Li6CdTl5 (Immm) | r2SCAN meta-GGA | L* (CIELAB colour): 95 | redness (a*): 2 | CIE b*: 2 | CIELAB chroma C*: 3
Sc2Cu4Zn3 (C2/m) | r2SCAN meta-GGA | L* (CIELAB colour): 78 | redness (a*): 4 | CIE b*: 15 | CIELAB chroma C*: 16
Ca2Pd4AgGa3 (P-4m2) | r2SCAN meta-GGA | L* (CIELAB colour): 85 | redness (a*): -1 | CIE b*: 12 | CIELAB chroma C*: 12
IrZn3 (I4/mmm) | r2SCAN meta-GGA | L* (CIELAB colour): 76 | redness (a*): 0.00 | CIE b*: 5 | CIELAB chroma C*: 5
NiRhSi (Pnma) | r2SCAN meta-GGA | L* (CIELAB colour): 76 | redness (a*): 1 | CIE b*: 7 | CIELAB chroma C*: 7
Ti5Si2Sb2 (Cmce) | r2SCAN meta-GGA | L* (CIELAB colour): 72 | redness (a*): 1 | CIE b*: 0.00 | CIELAB chroma C*: 1
Ba2PtAu (P2_1/m) | r2SCAN meta-GGA | L* (CIELAB colour): 68 | redness (a*): 5 | CIE b*: -3 | CIELAB chroma C*: 6
InSnSbSe (R3m) | r2SCAN+rVV10 | L* (CIELAB colour): 75 | redness (a*): -4 | CIE b*: -3 | CIELAB chroma C*: 5
Zr3Ti4 (P6_3/m) | r2SCAN meta-GGA | L* (CIELAB colour): 82 | redness (a*): 1 | CIE b*: 0.00 | CIELAB chroma C*: 1
SrPt2In3 (Cmcm) | r2SCAN meta-GGA | L* (CIELAB colour): 79 | redness (a*): -1 | CIE b*: 2 | CIELAB chroma C*: 2
Sr2Ag4In3 (Cmce) | r2SCAN meta-GGA | L* (CIELAB colour): 87 | redness (a*): 0.00 | CIE b*: 5 | CIELAB chroma C*: 5
ZrNi4Ga (F-43m) | r2SCAN meta-GGA | L* (CIELAB colour): 77 | redness (a*): 2 | CIE b*: -3 | CIELAB chroma C*: 4
HfZrGa2 (Amm2) | r2SCAN meta-GGA | L* (CIELAB colour): 71 | redness (a*): 4 | CIE b*: 4 | CIELAB chroma C*: 6
Y2Cu3Au (Imm2) | r2SCAN meta-GGA | L* (CIELAB colour): 83 | redness (a*): 2 | CIE b*: 16 | CIELAB chroma C*: 17
SrLa2GeN (P4/mmm) | r2SCAN+rVV10 | L* (CIELAB colour): 69 | redness (a*): 3 | CIE b*: -6 | CIELAB chroma C*: 7
Mg2Ni3Ge2 (R3m) | r2SCAN meta-GGA | L* (CIELAB colour): 72 | redness (a*): 3 | CIE b*: 14 | CIELAB chroma C*: 14